Calculated properties

BN, freestanding sheet, +2.4% uniaxial strain along a shortest lattice vector
functional: Tersoff (force field)
remark: without LO-TO splitting
highest-frequency Γ mode without LO–TO splitting: 1645 1/cm

GeC in #187
functional: PBEsol+D3(BJ)
mean density of states in a window of roughly ±0.2 eV centred on EF: 0.369 states/eV per atom
average Fermi velocity: 10.12 10⁵ m/s
energy per atom referenced to the P63/mmc structure: 491.1 meV/atom

NbMoVO6 in #8
functional: PET-OMat-S (machine-learned potential)
frequency of the lowest Γ-point optical mode (negative values denote imaginary frequencies): -228.4 1/cm

WTi4C5 in #166, +1.6% biaxial strain in the (0001) plane
functional: MACE-MPA-0 (machine-learned potential)
mean atomic volume: 10.4 Å^3/atom